Calculations on the reaction HfCl4 → HfCl3* + Cl* at a full inhibitor layer of 1-hexene (bound by BuCHCH2 → C6H11* + ½ H2; 3.4 per nm²), less one molecule per cell, on bare tungsten(110) (1.48 nm² surface unit cell, gas-phase pressure of 10 Pa) with transition-state theory on rev-vdW-DF2//r²SCAN+rVV10 (remark: not checked against measurements; from a constrained structure, not a true saddle; the inhibitors move aside, over an unknown barrier; the top may be a constrained point on the way into the layer; with estimated vibrations) yield an Arrhenius activation energy of the surface reaction starting from the adsorbed state at 250 °C of 0.17 eV.
With transition-state theory on optB88-vdW//r²SCAN+rVV10, we obtain for the reaction [C4H9S]* + AlHMe2 → Me* + [C4H9S]AlHMe (AlHMe2 = hydridodimethylaluminium) at a full inhibitor layer of butanethiol (bound by BuSH → C4H9S* + ½ H2; 5.6 per nm²) on bare TiN(100) slab (1.78 nm² surface unit cell, gas-phase pressure of 10 Pa) (remark: not checked against measurements; in the adsorbed product the ligand only bridges to the surface; other bonds change too; the reference layer relaxed to a lower form; with estimated vibrations) an Arrhenius activation energy for product desorption into the gas phase at 250 °C of 1.11 eV and a log10[k_des(product) (s⁻¹)] at 250 °C of 10.9.
Calculations on the reaction O-H* + Ru(EtCp)2 → O-Ru(EtCp)* + EtCpH (Ru(EtCp)2 = bis(ethylcyclopentadienyl)ruthenium) at a full inhibitor layer of phenylphosphonic acid (bound by PhPO3H2 + OH* → PC6H6O3* + H2O; 3.4 per nm²), less one molecule per cell, on a-SiO₂ slab with 4.1 surface OH per nm² (1.45 nm² surface unit cell, gas-phase pressure of 10 Pa) with transition-state theory on ωB97M-V//r²SCAN+rVV10 (remark: not checked against measurements; from a constrained structure, not a true saddle; one patch of a glass that a learned potential made; the separated products may be too high; the slab has a lower form; with estimated vibrations) yield a log10 of the site-normalized net reaction rate in s⁻¹ at 150 °C, with competing channels neglected of -23.1, a log10 of the site-normalized net reaction rate in s⁻¹ at 250 °C, with competing channels neglected of -19.4 and a log10 of the site-normalized net reaction rate in s⁻¹ at 350 °C, with competing channels neglected of -16.8.
Calculations on the reaction O-H* + ZnEt2 → O-ZnEt* + C2H6 (ZnEt2 = diethylzinc) at a full inhibitor layer of (dimethylamino)trimethylsilane (bound by SiMe3(NMe2) + H* → SiC3H9* + C2H7N; 2.5 per nm²) on a-HfO₂ slab with 6.7 surface OH per nm² (1.19 nm² surface unit cell, gas-phase pressure of 10 Pa) with transition-state theory on HSE06-D3(BJ)//r²SCAN+rVV10 (remark: not checked against measurements; one patch of a glass that a learned potential made; with estimated vibrations) yield a log10 of the site-normalized net reaction rate in s⁻¹ at 150 °C, with competing channels neglected of -0.4, a log10 of the site-normalized net reaction rate in s⁻¹ at 250 °C, with competing channels neglected of -0.7 and a log10 of the site-normalized net reaction rate in s⁻¹ at 350 °C, with competing channels neglected of -0.9.
Calculations on the reaction [C4H7O]* + MoO2Cl2 → Cl* + [C4H7O]MoO2Cl* at a full inhibitor layer of butanal (bound by butanal → C4H7O* + ½ H2; 3.8 per nm²) on bare ruthenium(0001) (surface cell area 1.57 nm²) with r²SCAN+rVV10 (remark: not checked against measurements; from a constrained structure, not a true saddle) yield an energy of the transition state with respect to the separated reactants of -1.80 eV.
Calculations on the reaction O-H* + Ru(tmm)(CO)3 → O-Ru(CO)3(tmm·H)* (Ru(tmm)(CO)3 = tricarbonyl(trimethylenemethane)ruthenium) at a full inhibitor layer of bis(dimethylamino)dimethylsilane (bound by SiMe2(NMe2)2 + H* → SiC4H12N* + C2H7N; 2.0 per nm²) on Mo native oxide, modeled as a-MoO₃ with 4.1 OH/nm² (surface cell area 1.46 nm²) with optB88-vdW//r²SCAN+rVV10 (remark: not checked against measurements; a structure isn't fully relaxed; from a constrained structure, not a true saddle; one patch of a glass that a learned potential made) yield an energy of the transition state with respect to the separated reactants of 0.82 eV, a surface reaction barrier starting from the adsorbed state of 1.58 eV and a shift of the transition-state energy by the inhibitor, inhibited less uninhibited surface, each at its best site of 0.82 eV.
With RPBE//r²SCAN+rVV10, we obtain for the reaction HfCp(OMe)3 → Hf(C5H5)(OMe)2* + OMe* (HfCp(OMe)3 = (cyclopentadienyl)trimethoxohafnium) on bare C54-TiSi2(001) (1.57 nm² cell) (remark: not checked against measurements; other bonds change too; the slab has a lower form) a final-state energy with products adsorbed, relative to reactants at infinite separation of -1.16 eV.
With r²SCAN+rVV10, we obtain for the reaction [C6H6N]H* + Hf(NMe2)4 → [C6H6N]Hf(NMe2)3* + HNMe2 (Hf(NMe2)4 = tetrakis(dimethylamido)hafnium) at a full inhibitor layer of aniline (bound by aniline → aniline*; 0.9 per nm²) on a-Al₂O₃ surface covered with fluorine at 7.2 atoms/nm² (surface cell area 1.11 nm²) (remark: not checked against measurements; an unconfirmed saddle; one patch of a glass that a learned potential made; the slab has a lower form) an energy of the transition state with respect to the separated reactants of -1.02 eV and a surface reaction barrier starting from the adsorbed state of 0.59 eV.
With transition-state theory on r²SCAN+rVV10, we obtain for the reaction HfCl4 → HfCl3* + Cl* at a full inhibitor layer of 3-hexyne (bound by hexyne + H* → C6H11*; 2.8 per nm²), less one molecule per cell, on wurtzite CoO(0001) with 5.7 bridging OH per nm² (a model of native cobalt oxide) (1.40 nm² surface unit cell, gas-phase pressure of 10 Pa) (remark: not checked against measurements; the product can fall back, so it assumes a further step that takes 1 s; with estimated vibrations) a log10 of the site-normalized net reaction rate in s⁻¹ at 150 °C, with competing channels neglected of -0.7, a log10 of the site-normalized net reaction rate in s⁻¹ at 250 °C, with competing channels neglected of -0.3 and a log10 of the site-normalized net reaction rate in s⁻¹ at 350 °C, with competing channels neglected of -0.1.
With transition-state theory on rev-vdW-DF2//r²SCAN+rVV10, we obtain for bis(hexafluoroacetylacetonato)copper adsorbed on amorphous Si₃N₄, surface groups: 4.3 NH₂/nm² + 4.3 NH/nm² (surface cell area 2.33 nm²) (remark: not checked against measurements; a lower, reacted state exists; one patch of a glass that a learned potential made; the slab has a lower form) an Arrhenius activation energy E_a,des for desorption of the intact molecule, T = 250 °C of 1.25 eV, a log10 of the rate constant for non-dissociative desorption in s⁻¹ at 150 °C of 4.1, a log10 of the rate constant for non-dissociative desorption in s⁻¹ at 250 °C of 6.9, a log10 of the rate constant for non-dissociative desorption in s⁻¹ at 350 °C of 8.8 and a log10 of the rate constant for non-dissociative desorption in s⁻¹ at 450 °C of 10.2.
With optB88-vdW//r²SCAN+rVV10, we obtain for the reaction CoCp2 → C10H9Co* + H* (by C-H scission; CoCp2 = bis(cyclopentadienyl)cobalt) on bare molybdenum(110) (surface cell area 1.12 nm²) (remark: r2SCAN+rVV10 missed its lab check on barriers; crowded by its periodic images; the adsorbed molecule has a nearly broken bond) a surface reaction barrier starting from the adsorbed state of 0.55 eV.
Calculations on the reaction Si(NCO)4 → Si(NCO)3* + NCO* on bare copper(111) (0.88 nm² surface unit cell, gas-phase pressure of 10 Pa) with transition-state theory on optB88-vdW//r²SCAN+rVV10 (remark: r2SCAN+rVV10 missed its lab check on sticking probabilities; a higher saddle may lie on the way; an unconfirmed saddle) yield an Arrhenius activation energy of the surface reaction starting from the adsorbed state at 250 °C of 1.17 eV, a common logarithm of the forward reaction rate coefficient (per second, from the adsorbed state) at 250 °C of 0.2, a log k_b (base 10, backward reaction, s⁻¹) at 250 °C of 2.4 and a log10(forward TOF / s⁻¹) at 250 °C, without the back reaction of -6.8.
With r²SCAN+rVV10, we obtain for the reaction O-H* + MoOCl4 → O-MoCl4(OH)* on hydroxylated rutile SnO₂(110) (4.7 terminal and 4.7 bridging OH per nm²) (surface cell area 1.29 nm²) (remark: this method missed its lab check on barriers; other bonds change too; sensitive to the slab's thickness; the saddle may be that of another motion) an energy of the transition state with respect to the separated reactants of -0.38 eV.
Calculations on MoO2Cl2 adsorbed on a full inhibitor layer of trimethoxy(propyl)silane (bound by Si(nPr)(OMe)3 + H* → SiC5H13O2* + CH4O; 2.0 per nm²), less one molecule per cell, on a-WO₃ surface (4.1 OH nm⁻²) representing the native oxide of tungsten (surface cell area 1.46 nm²) with transition-state theory on rev-vdW-DF2//r²SCAN+rVV10 (remark: not checked against measurements; one patch of a glass that a learned potential made; with estimated vibrations) yield an Arrhenius activation energy E_a,des for desorption of the intact molecule, T = 400 °C of 0.69 eV, a log10 of the rate constant for non-dissociative desorption in s⁻¹ at 250 °C of 11.2 and a log10 of the rate constant for non-dissociative desorption in s⁻¹ at 400 °C of 12.7.
Calculations on H2O adsorbed on a full inhibitor layer of 3-hexyne (bound by hexyne → C6H9* + ½ H2; 3.4 per nm²) on bare cobalt(0001) (1.47 nm² surface unit cell, gas-phase pressure of 10 Pa) with transition-state theory on optB88-vdW//r²SCAN+rVV10 (remark: r2SCAN+rVV10 missed its lab check on layers' densities and losses) yield a lg θ_eq for molecular adsorption at 250 °C, with no reactions considered of -7.5.